Simulation summary

Q: What does scalar-relativistic Hartree-Fock give for an isolated pair of neutral Mn and Pb atoms (lowest electronic state found, spin-unrestricted) (remark: unlike r2SCAN's)?
A: The 2M_S at R = 1 Å is 5, the 2M_S at R = 1.2 Å is 5, the 2M_S at R = 1.3 Å is 7, the 2M_S at R = 1.4 Å is 7 and the 2M_S at R = 1.5 Å is 5.

Task: estimate the scalar-relativistic MP2 result for an isolated pair of neutral Sc and Zn atoms (lowest electronic state found, spin-unrestricted) (remark: unlike r2SCAN's).
Answer: 2M_S at R = 0.45 Å 1, 2M_S at R = 1.3 Å 1, 2M_S at R = 1.4 Å 1, 2M_S at R = 2.4 Å 1 and 2M_S at R = 2.6 Å 1

Task: estimate the scalar-relativistic ωB97M-V result for an isolated system of one neutral technetium atom and one neutral rhodium atom (lowest-energy spin-unrestricted solution found) (remark: unlike r2SCAN's).
Answer: 2M_S at R = 0.35 Å 2, 2M_S at R = 0.6 Å 4, 2M_S at R = 1.3 Å 0.00 and 2M_S at R = 1.8 Å 0.00

Q: What does scalar-relativistic PBE0 give for an isolated system of one neutral carbon atom and one neutral zirconium atom (lowest-energy spin-unrestricted solution found) (remark: unlike r2SCAN's)?
A: The 2M_S at R = 0.35 Å is 2, the 2M_S at R = 0.5 Å is 2, the 2M_S at R = 0.6 Å is 2 and the 2M_S at R = 1 Å is 0.00.

Q: What does scalar-relativistic r2SCAN give for an isolated system of one neutral sodium atom and one neutral tellurium atom (lowest-energy spin-unrestricted solution found)?
A: The 2M_S at R = 0.7 Å is 1, the 2M_S at R = 0.8 Å is 1, the 2M_S at R = 0.9 Å is 1, the 2M_S at R = 1 Å is 1, the 2M_S at R = 1.1 Å is 1 and the 2M_S at R = 1.2 Å is 1.

Task: estimate the scalar-relativistic r2SCAN result for an isolated system of one neutral rubidium atom and one neutral xenon atom (lowest-energy spin-unrestricted solution found).
Answer: 2M_S at R = 0.7 Å 1, 2M_S at R = 0.8 Å 1, 2M_S at R = 0.9 Å 1, 2M_S at R = 1 Å 1, 2M_S at R = 1.1 Å 3 and 2M_S at R = 1.2 Å 3

Task: estimate the scalar-relativistic r2SCAN result for an isolated system of one neutral titanium atom and one neutral iridium atom (lowest-energy spin-unrestricted solution found).
Answer: 2M_S at R = 1.3 Å 1, 2M_S at R = 1.4 Å 1, 2M_S at R = 1.5 Å 1, 2M_S at R = 1.6 Å 1 and 2M_S at R = 1.8 Å 1

Q: What does scalar-relativistic r2SCAN give for an isolated system of one neutral helium atom and one neutral osmium atom (lowest-energy spin-unrestricted solution found)?
A: The 2M_S at R = 0.1 Å is 2, the 2M_S at R = 0.125 Å is 2, the 2M_S at R = 0.15 Å is 2, the 2M_S at R = 0.2 Å is 2, the 2M_S at R = 0.25 Å is 2 and the 2M_S at R = 0.3 Å is 2.

Q: What does scalar-relativistic MP2 give for an isolated pair of neutral Co and Ir atoms (lowest electronic state found, spin-unrestricted) (remark: unlike r2SCAN's)?
A: The 2M_S at R = 1.4 Å is 0.00.

Q: What does scalar-relativistic LDA give for an isolated pair of neutral Ba and Ta atoms (lowest electronic state found, spin-unrestricted) (remark: unlike r2SCAN's)?
A: The 2M_S at R = 1.3 Å is 1, the 2M_S at R = 1.8 Å is 1, the 2M_S at R = 2 Å is 1 and the 2M_S at R = 2.2 Å is 1.

Task: estimate the scalar-relativistic r2SCAN result for an isolated system of one neutral fluorine atom and one neutral nickel atom (lowest-energy spin-unrestricted solution found).
Answer: 2M_S at R = 0.125 Å 1, 2M_S at R = 0.15 Å 1, 2M_S at R = 0.2 Å 1, 2M_S at R = 0.25 Å 1, 2M_S at R = 0.3 Å 1 and 2M_S at R = 0.35 Å 1

Task: estimate the scalar-relativistic r2SCAN result for an isolated system of one neutral aluminum atom and one neutral vanadium atom (lowest-energy spin-unrestricted solution found) (remark: spin-contaminated, so the true ground state's may differ).
Answer: 2M_S at R = 1 Å 2, 2M_S at R = 1.1 Å 2 and 2M_S at R = 1.6 Å 2

Task: estimate the scalar-relativistic Hartree-Fock result for an isolated pair of neutral Sb and Ir atoms (lowest electronic state found, spin-unrestricted) (remark: unlike r2SCAN's).
Answer: 2M_S at R = 0.45 Å 2, 2M_S at R = 0.6 Å 2, 2M_S at R = 1.4 Å 2, 2M_S at R = 2 Å 2 and 2M_S at R = 2.2 Å 4

Task: estimate the scalar-relativistic r2SCAN result for an isolated pair of neutral Zn and W atoms (lowest electronic state found, spin-unrestricted).
Answer: 2M_S at R = 2.4 Å 6

Q: What does scalar-relativistic LDA give for an isolated pair of neutral F and Ga atoms (lowest electronic state found, spin-unrestricted) (remark: unlike r2SCAN's)?
A: The 2M_S at R = 0.8 Å is 0.00.

Q: What does scalar-relativistic MP2 give for an isolated system of one neutral ruthenium atom and one neutral rhodium atom (lowest-energy spin-unrestricted solution found) (remark: unlike r2SCAN's)?
A: The 2M_S at R = 0.6 Å is 3 and the 2M_S at R = 0.8 Å is 5.